Calculated properties

DFT (r2SCAN) run on L21 AlMnNi₂ finished: cell volume per atom = 12.0 Å³ per atom